DFT results

Rh2Si in Pnma, 0.2 atomic percent excess rhodium | r2SCAN + dilute-defect thermodynamics (remark: this method missed its lab check on diffusion in compounds; a lower path may exist) | effective activation energy at 300 °C of diffusion by the Rh antisite-vacancy pair, formation plus migration (along a) 2.97 eV | effective activation energy at 300 °C of diffusion by the divacancy, formation plus migration (along a) 3.58 eV